formula & space group & case & functional & mean outward shift of the defect site's first shell of neighbours [Å] & largest shift of a host atom [Å] \\
\hline
Ti$_2$Pt$_3$S$_5$Se$_5$ & P3m1 & neutral sulfur-on-titanium antisite ($\mathrm{S_{Ti}}$) (next to 6 S), 45-atom cell & r²SCAN+D3(BJ) & 0.037 & 0.250 \\